Computed values

eta2-CuAl in C2/m, r2SCAN structure, axes b < c < a by PBEsol + Boltzmann transport with a constant mean free path (remark: not checked against measurements) -> transverse orbital magnetoresistance Δρ/ρ (averaged over three axes, with field times mean free path at 100 T nm) 1.8 %, transverse orbital magnetoresistance Δρ/ρ (averaged over three axes, with field times mean free path at 1000 T nm) 35 %, longitudinal orbital magnetoresistance Δρ/ρ (averaged over three axes, with field times mean free path at 100 T nm) 0.95 %, longitudinal orbital magnetoresistance Δρ/ρ (averaged over three axes, with field times mean free path at 1000 T nm) 18 %
an isolated pair of neutral In and Pt atoms, lowest electronic state found, head-on collision, by centre-of-mass energy by scalar-relativistic PBE0 (remark: not checked against measurements; lacks spin-orbit coupling, which matters here) -> distance of closest approach (at 1 eV) 1.935 Å, distance of closest approach (at 3 eV) 1.865 Å, distance of closest approach (at 10 eV) 1.715 Å, distance of closest approach (at 30 eV) 1.516 Å, distance of closest approach (at 100 eV) 1.254 Å, distance of closest approach (at 300 eV) 1.002 Å
reaction Ru(acac)3(g) + 3/4 AlH3(N(CH3)3)(g) → Ru(s) + 3/4 AlH3(g) + Hacac(g) + 19/4 C2H4(g) + 2 CO2(g) + 3/4 HCN(g), Hacac: acetylacetone (enol), acac: acetylacetonate by ωB97M-V with measured sublimation enthalpies (remark: this method missed its lab check) -> reaction enthalpy at 298 K 3.81 eV
gaseous RuI(CO)3⁺, singlet, cation of: tricarbonyliodoruthenium by ωB97X-D3(BJ) -> zero-point energy 0.727 eV, lowest harmonic wavenumber 38 cm-1, highest harmonic wavenumber 2290 cm-1
Cu native-oxide surrogate, Cu2O(100) with 5.6 bridging OH per square nanometer, reaction RuCpEt(CO)2 → Ru(C5H5)Et(CO)* + CO (RuCpEt(CO)2 = dicarbonyl(cyclopentadienyl)(ethyl)ruthenium), 1.43 nm² cell by r2SCAN+rVV10 (remark: this method missed its lab check on barriers; a lower path may exist) -> activation barrier (from the adsorbed state) 1.80 eV, transition-state energy (relative to the separated reactants) 0.96 eV
zinc-blende BP in F-43m, Ru on B's site, charge +1, no free-carrier scattering, 1e20 defects/cm³, 300 K, relaxation-time approximation by PBEsol (partly with r2SCAN force constants) + T-matrix and Boltzmann transport (remark: the same calculation in r2SCAN missed its lab check on dopants that give free carriers; from a small supercell, whose images affect the defect strongly) -> phonon frequency (below which 50% of the heat is carried) 5.6 THz, phonon mean free path (below which 50% of the heat is carried) 110 nm
gas-phase ligand exchange Ni(CH2CHCH2)Cp + Al(CH3)2Cl → NiCpCl + Al(CH2CHCH2)(CH3)2 by collision-limit rate theory on PBE0-D3(BJ)//ωB97X-D3(BJ) (remark: not checked against measurements; no saddle was found, and the real rate may be far lower; one step's saddle wasn't found in DFT; needs a change of spin, so may be far slower) -> log10 of an upper bound on the rate constant in cm³ molecule⁻¹ s⁻¹ (100 °C, triplet path, high-pressure limit) -19.5, log10 of an upper bound on the rate constant in cm³ molecule⁻¹ s⁻¹ (200 °C, triplet path, high-pressure limit) -17.2, log10 of an upper bound on the rate constant in cm³ molecule⁻¹ s⁻¹ (300 °C, triplet path, high-pressure limit) -15.6, log10 of an upper bound on the rate constant in cm³ molecule⁻¹ s⁻¹ (400 °C, triplet path, high-pressure limit) -14.6
Cl-terminated Si(100)-(2×1), one Cl per surface dimer atom, reaction SiH4 → SiH3* + H* (opening one of the surface's Si-Si bonds), 1.18 nm² cell by HSE06-D3(BJ)//r2SCAN+rVV10 (remark: r2SCAN+rVV10 missed its lab check on barriers) -> activation barrier (from the adsorbed state) 2.22 eV, transition-state energy (relative to the separated reactants) 2.06 eV
Sn substituting for S in free-standing monolayer 2H-WS2 by rev-vdW-DF2 (remark: such values missed their lab check) -> transition level above valence band (-1/-2) 2.32 eV, transition level below conduction band (-1/-2) -0.46 eV, transition level relative to the vacuum level (-1/-2) -3.61 eV
a-Al2O3 on a-SiO2, O atom (bonded to 2 Si at 1.61 to 1.62 Å with an angle of 150°; 2.3 Å from the defect's centre; 6.5 Å into the amorphous SiO2 from the interface) at an O vacancy (charge +1; spin moment 1 μB; 5.9 Å into the amorphous SiO2 from the interface) in a stack by HSE06 ΔSCF (remark: atoms' shifts narrowly missed their lab check; one small model of the interface; the mean of any spin-split line) -> core-level O 1s binding-energy shift (relative to the same atom without the defect) 0.72 eV
H_i close to the Si(001)–HfO2 boundary, 2.2 Å into the amorphous HfO2 from interface 1, the upper (001) face of Si against HfO2, bonded to 1 O at charge +1, bonded to 1 Hf + 1 Si at charge -1, Fermi level at the VBM of Si, against H2 molecules by HISS (remark: one site in one model; not checked against measurements) -> formation energy (charge +1) -1.21 eV
the aqueous equilibrium [Ce(HO2)(H2O)7]³⁺ + HO2⁻ ⇌ [Ce(HO2)2(H2O)5]²⁺ + 2 H2O, ligand, in any protonation state: peroxide by r2SCAN-D4/SMD//B3LYP-D4 with no outer waters (remark: the same calculation in ωB97M-V/SMD missed its lab check; the method's mean absolute error on like measurements is 8.8 log units) -> log10 of the binding constant at 25 °C 23.9
CH2OH* → HCHO* + H* on Ni(111) by RPBE//rev-vdW-DF2 (remark: not checked against measurements) -> reaction energy (each species adsorbed separately) -0.33 eV
a-Al2O3 (7.2 OH/nm²), inhibitor layer of 1,2-ethanedithiol (bound by ethanedithiol + OH* → C2H5S2* + H2O), 1.11 nm² cell by HSE06-D3(BJ)//r2SCAN+rVV10 (remark: r2SCAN+rVV10 missed its lab check on layers' densities and losses; one patch of a glass that a learned potential made; the slab has a lower form) -> reaction energy per added molecule (from 0 to 0.9 per nm²) -0.39 eV, reaction energy per added molecule (from 0.9 to 1.8 per nm²) -0.60 eV
B20 PtAl in P213 by optB88-vdW//rev-vdW-DF2 (remark: not checked against measurements) -> harmonic free energy of formation at 200 °C -1.035 eV/atom, harmonic free energy of formation at 300 °C -1.032 eV/atom, harmonic free energy of formation at 400 °C -1.029 eV/atom
amorphous gallium-zinc oxide (1:2 Ga:Zn), Zn atom (bonded to 3 O; to 4 O without the defect; 2.49 Å from the defect) at an O vacancy (charge +2; the missing O was bonded to 1 Ga and 2 Zn; nearest metals Zn at 2.5 Å, Zn at 2.5 Å, Ga at 2.9 Å, Ga at 3.1 Å and Ga at 3.4 Å) by HSE06 on r2SCAN geometries (remark: such values missed their lab check; a learned potential made the glass; includes a lasting rearrangement of the glass) -> quadrupole coupling C_Q of ⁶⁷Zn 43.4 MHz